Computed values

[r2SCAN] NiO3Rb3 (#102): formation energy = -1.20 eV per atom